Simulation summary

Cd5S4Cl2 [Cm] by r2SCAN+rVV10 → density 4.43 g/cm3, energy above the convex hull of competing phases 59 meV per atom, cohesive energy of the solid 2.86 eV/atom
rhombohedral MnFeO₃ [No. 146] by r2SCAN+U → density 5.22 g/cm3, energy above the convex hull of competing phases 45 meV per atom; vs measured: MnFeO3 (bixbyite, Ia-3): density 5.032 g/cm³ (X-ray)
orthorhombic CsNiPdF₅ [No. 74] by r2SCAN+U → density 5.07 g/cm3, energy above the convex hull of competing phases -1 meV per atom
Ag2ZnI4 [I-4] by PBE → density 4.99 g/cm3, energy above the convex hull of competing phases 3 meV per atom, cohesive energy of the solid 2.05 eV/atom
tetragonal ThAsTe [No. 139] by r2SCAN+rVV10 → density 8.85 g/cm3, energy above the convex hull of competing phases -53 meV per atom, cohesive energy of the solid 5.38 eV/atom, density of states at the Fermi level 0.27 per eV per atom
wolframite-type GaTaO4 [P2/c] by r²SCAN → density 8.22 g/cm3, energy above the convex hull of competing phases -15 meV per atom, cohesive energy of the solid 6.38 eV/atom
PdTl4Pb3 [I4/m] by r²SCAN → density 11.17 g/cm3, cohesive energy of the solid 2.66 eV/atom, density of states at the Fermi level 0.584 per eV per atom
monoclinic Pd₂S₃Br [No. 12] by r2SCAN+rVV10 → density 5.22 g/cm3, energy above the convex hull of competing phases 25 meV per atom, cohesive energy of the solid 3.60 eV/atom
tetragonal LaRu₂Ga₂ [No. 139] by r²SCAN → density 8.48 g/cm3, energy above the convex hull of competing phases 33 meV per atom, cohesive energy of the solid 4.92 eV/atom, density of states at the Fermi level 0.68 per eV per atom
trigonal POF₃ (phosphorus oxyfluoride) [No. 164] by PBE → density 1.85 g/cm3, cohesive energy of the solid 4.48 eV/atom; vs measured: POF3 (phase not stated): density 1.7 g/cm³ (at the melting point)
LaMg3Sb3 [R3m] by r2SCAN+rVV10 → density 4.46 g/cm3, energy above the convex hull of competing phases 14 meV per atom, cohesive energy of the solid 3.35 eV/atom
NaNi2ScO6 [P21/m] by PBE → density 4.94 g/cm3, energy above the convex hull of competing phases 143 meV per atom, cohesive energy of the solid 4.81 eV/atom
orthorhombic CNSF₃ [No. 36] by r2SCAN+D4 → density 2.04 g/cm3, energy above the convex hull of competing phases 578 meV per atom
monoclinic TiV₂Ni₄Pt₃ [No. 8] by r²SCAN → density 12.53 g/cm3, cohesive energy of the solid 5.48 eV/atom, density of states at the Fermi level 0.553 per eV per atom
trigonal Bi₂TeSe₂ [No. 156] by r2SCAN+rVV10 → density 7.35 g/cm3, energy above the convex hull of competing phases 9 meV per atom, cohesive energy of the solid 2.98 eV/atom; vs measured: Bi2TeSe2 (skippenite, R-3m): density 7.94 g/cm³ (calculated from X-ray cell)
CsAg2H3 [P6/mmm] by r²SCAN → density 4.72 g/cm3, cohesive energy of the solid 2.21 eV/atom